Computed values

Within HSE06 ΔSCF on r2SCAN geometries, an O atom (of a hydroxyl; neighbours Zn at 1.95 Å (which has 4 O), Zn at 2.24 Å (5 O), In at 2.25 Å (6 O); H at 0.967 Å; 0.97 Å from the defect) at interstitial H (charge -1; as a hydroxyl; nearest metals Zn at 2.4 Å, Zn at 2.4 Å, In at 2.5 Å, Ga at 2.6 Å and In at 2.6 Å) in a-InGaZnO4 (cooling rate 270 K/ps) (remark: a learned potential made the glass; metals trap two of the electrons, and in HSE06 such forms are almost never as stable as charge +1; without the cell's charged background, about 0.2 eV higher per unit of positive charge) is found to have an O 1s core-level shift (CLS) from the mean O binding energy in the pristine film of 0.97 eV.
Within HSE06 ΔSCF on r2SCAN geometries, a N–F defect pair (N_{i}–F_{O}) in monoclinic hafnium oxide (charge 0, on the O site with 3 Hf at 2.04 to 2.14 Å, atom: O with 1 N at 1.51 Å and 3 Hf at 2.11 to 2.70 Å, part of the defect) (remark: such values missed their lab check) is found to have an O 1s core-level binding energy shift relative to the average over O sites in the perfect crystal of 0.98 eV.